Simulation summary

r²SCAN gives orthorhombic Ag1 Eu1 (Pnma) a C44 of 19.6 GPa, a C55 of 13.9 GPa and a C66 of 22.3 GPa.
r²SCAN predicts that KAsO3 (P-1) has a C44 of 5.4 GPa, a C55 of 7.2 GPa, a C66 of 13.1 GPa, a C14 of -1.7 GPa, a C15 of -1.2 GPa and a C16 of -4.7 GPa.
r²SCAN gives monoclinic Al1 Mn3 Sc2 (C2) a C44 of 59.1 GPa, a C55 of 58.8 GPa, a C66 of 63.1 GPa, a C15 of -8.7 GPa, a C25 of 9.3 GPa and a C35 of -0.1 GPa.
r²SCAN gives hexagonal Al3 Co1 Nb2 (P6₃/mmc) a C11 of 288 GPa, a C12 of 98.9 GPa, a C13 of 104 GPa, a C33 of 277 GPa and a C44 of 118 GPa.
r²SCAN gives tetragonal Rh6 Ti1 W1 (P4/mmm) a C11 of 534 GPa, a C12 of 114 GPa, a C13 of 199 GPa, a C33 of 454 GPa, a C44 of 208 GPa and a C66 of 120 GPa.
r²SCAN predicts that tetragonal Nb1 Pd9 Y2 (P4/mmm) has a C11 of 241 GPa, a C12 of 117 GPa, a C13 of 118 GPa, a C33 of 233 GPa, a C44 of 85.3 GPa and a C66 of 90.9 GPa.
r²SCAN gives tetragonal Al1 La2 Pd3 Zn4 (P-4m2) a C11 of 111 GPa, a C12 of 71.9 GPa, a C13 of 88.6 GPa, a C33 of 122 GPa, a C44 of 29.6 GPa and a C66 of 12.8 GPa.
r²SCAN gives rhombohedral Ba1 La2 Ni1 (R3m) (remark: elastically unstable) a C11 of 23.0 GPa, a C12 of 28.6 GPa, a C13 of 12.3 GPa, a C33 of 26.2 GPa, a C44 of 6.0 GPa and a C14 of 0.5 GPa.
r²SCAN gives rhombohedral Hf1 P1 Sc1 Se1 (R3m) a C11 of 177 GPa, a C12 of 59.4 GPa, a C13 of 72.5 GPa, a C33 of 198 GPa, a C44 of 67.7 GPa and a C14 of -16.0 GPa.
r²SCAN gives orthorhombic Ba1 Ga4 Mg2 (Immm) a C44 of 3.7 GPa, a C55 of 18.1 GPa and a C66 of 21.8 GPa.
r²SCAN+rVV10 gives monoclinic ordered Mg₀.₅Cd₀.₅Se (Cm) a C46 of 5.6 GPa.
r²SCAN gives tetragonal Mo1 Pd1 Ta6 (I4/mmm) a C11 of 348 GPa, a C12 of 156 GPa, a C13 of 172 GPa, a C33 of 283 GPa, a C44 of 105 GPa and a C66 of 65.9 GPa.